DFT results

We ran r2SCAN+rVV10//rev-vdW-DF2 on the reaction Co(CH2CHCH2)(CO)3(g) + SiH3Cl(g) → CoSi(s) + 1/2 C2H4(g) + C2H2(g) + 3 CO(g) + 3/2 H2(g) + HCl(g) (remark: this method missed its lab check, putting depositions too far uphill) and found that its electronic reaction energy is 4.59 eV, its reaction free energy with each gas at 1 bar (200 °C) is 0.97 eV, its reaction free energy with each gas at 1 bar (300 °C) is 0.30 eV and its reaction free energy with each gas at 1 bar (400 °C) is -0.36 eV.

When Mo(PF3)6(g) + 6 N2O(g) → Mo(s) + 6 POF3(g) + 6 N2(g) is calculated with optB88-vdW//rev-vdW-DF2 (remark: this method missed its lab check, putting depositions too far uphill), the electronic reaction energy is -15.60 eV, the reaction free energy with each gas at 1 bar (200 °C) is -19.48 eV, the reaction free energy with each gas at 1 bar (300 °C) is -20.20 eV and the reaction free energy with each gas at 1 bar (400 °C) is -20.92 eV.

We ran rev-vdW-DF2 on the reaction RuCl2(CO)3(g) + 1/3 Al(CH3)3(g) → Ru(s) + 1/3 AlCl3(g) + CH3Cl(g) + 3 CO(g) (remark: this method missed its lab check, putting depositions too far uphill) and found that its electronic reaction energy is 1.40 eV, its reaction free energy with each gas at 1 bar (200 °C) is -0.62 eV, its reaction free energy with each gas at 1 bar (300 °C) is -1.01 eV and its reaction free energy with each gas at 1 bar (400 °C) is -1.39 eV.

We ran rev-vdW-DF2 on the reaction 1/2 [NiCl2]2(g) + 1/2 SiH2Cl2(g) → Ni(s) + 1/2 SiCl4(g) + HCl(g) (remark: this method missed its lab check, putting depositions too far uphill) and found that its electronic reaction energy is -1.67 eV, its reaction free energy with each gas at 1 bar (200 °C) is -1.74 eV, its reaction free energy with each gas at 1 bar (300 °C) is -1.75 eV and its reaction free energy with each gas at 1 bar (400 °C) is -1.77 eV.

We ran r2SCAN+rVV10//rev-vdW-DF2 on the reaction CoH(PF3)4(g) + 2 Al(CH3)2Cl(g) → CoAl(s) + Al(CH3)Cl2(g) + 4 PF3(g) + 2 CH3(g) + CH4(g) (remark: this method missed its lab check, putting depositions too far uphill) and found that its electronic reaction energy is 4.47 eV, its reaction free energy with each gas at 1 bar (200 °C) is 0.73 eV, its reaction free energy with each gas at 1 bar (300 °C) is 0.03 eV and its reaction free energy with each gas at 1 bar (400 °C) is -0.66 eV.

When the reaction 2 IrSi(s) + Si2Cl6(g) → 1/2 Ir4Si5(s) + 3/2 SiCl4(g) is calculated with rev-vdW-DF2 (remark: not checked against measurements), the electronic reaction energy is -0.34 eV, the reaction free energy with each gas at 1 bar (200 °C) is -0.56 eV, the reaction free energy with each gas at 1 bar (300 °C) is -0.59 eV and the reaction free energy with each gas at 1 bar (400 °C) is -0.63 eV.

We ran r2SCAN+rVV10//rev-vdW-DF2 on the reaction Ir(EtCp)(chd)(g) + 3/16 chd(g) → Ir(s) + cyclo[C(CHCH3)CHCHCHCH](g) + C6H6(g) + 9/8 CH4(g) (chd: 1,3-cyclohexadiene) (remark: this method missed its lab check, putting depositions too far uphill) and found that its electronic reaction energy is -0.67 eV, its reaction free energy with each gas at 1 bar (200 °C) is -2.34 eV, its reaction free energy with each gas at 1 bar (300 °C) is -2.65 eV and its reaction free energy with each gas at 1 bar (400 °C) is -2.97 eV.

We ran RPBE//rev-vdW-DF2 on the reaction Sc(acac)3(g) + 3 [AlI3]2(g) + 6 H2(g) → Al3Sc(s) + 3 Al(acac)I2(g) + 12 HI(g) (acac: acetylacetonate) (remark: this method missed its lab check, putting depositions too far uphill) and found that its electronic reaction energy is 10.72 eV, its reaction free energy with each gas at 1 bar (200 °C) is 6.74 eV, its reaction free energy with each gas at 1 bar (300 °C) is 6.00 eV and its reaction free energy with each gas at 1 bar (400 °C) is 5.28 eV.

We ran r2SCAN+rVV10//rev-vdW-DF2 on MoSi2 deposition via MoO2Cl2(g) + 5 SiH4(g) → MoSi2(s) + SiCl2(g) + 2 SiO(g) + 10 H2(g) (remark: this method missed its lab check, putting depositions too far uphill) and found that its electronic reaction energy is 2.07 eV, its reaction free energy with each gas at 1 bar (200 °C) is -2.19 eV, its reaction free energy with each gas at 1 bar (300 °C) is -2.99 eV and its reaction free energy with each gas at 1 bar (400 °C) is -3.81 eV.

When the reaction Rh(CH2CHCHCH2)Cp(g) + 9 (CH3)2NNH2(g) → Rh(s) + 9 CH3NCH2(g) + 9 HCN(g) + 29/2 H2(g) is calculated with optB88-vdW//rev-vdW-DF2 (remark: this method missed its lab check, putting depositions too far uphill), the electronic reaction energy is 14.01 eV, the reaction free energy with each gas at 1 bar (200 °C) is -5.87 eV, the reaction free energy with each gas at 1 bar (300 °C) is -9.13 eV and the reaction free energy with each gas at 1 bar (400 °C) is -12.45 eV.

We ran r2SCAN+rVV10//rev-vdW-DF2 on the reaction Ti(CH3CH(CH3)O)4(g) + 2/3 Si3H8(g) → TiSi2(s) + 4 CH3C(CH3)O(g) + 14/3 H2(g) (remark: this method missed its lab check, putting depositions too far uphill) and found that its electronic reaction energy is 5.69 eV, its reaction free energy with each gas at 1 bar (200 °C) is 0.27 eV, its reaction free energy with each gas at 1 bar (300 °C) is -0.69 eV and its reaction free energy with each gas at 1 bar (400 °C) is -1.65 eV.

When the reaction 1/2 [RhCl3]2(g) + Si2H6(g) → RhSi(s) + SiHCl3(g) + 5/2 H2(g) is calculated with rev-vdW-DF2 (remark: this method missed its lab check, putting depositions too far uphill), the electronic reaction energy is -6.02 eV, the reaction free energy with each gas at 1 bar (200 °C) is -6.96 eV, the reaction free energy with each gas at 1 bar (300 °C) is -7.13 eV and the reaction free energy with each gas at 1 bar (400 °C) is -7.30 eV.